First-principles data

formula; symmetry; system; functional; result
HfNbCS; P-3m1; -; GGA-PBEsol; "density of states within about 0.4 eV of the Fermi energy 0.335 states/eV per atom; energy per atom referenced to the P-6m2 atomic arrangement 3.768 meV per atom"
FeCoSi; Pnma; -1.2% biaxial strain in the (010) plane; HISS; "density of states within about 0.4 eV of the Fermi energy 0.196 states/eV per atom; DOS spin polarization near EF 5.95 %; maximum local spin moment 2.737 Bohr magnetons"
Ni2Cu4Al9; P-3m1; -; r²SCAN; density of states within about 0.4 eV of the Fermi energy 0.218 states/eV per atom
Ti3IrCo2; P-3m1; -; TASK; "density of states within about 0.4 eV of the Fermi energy 0.532 states/eV per atom; DOS spin polarization near EF 57.01 %; maximum local spin moment 1.610 Bohr magnetons"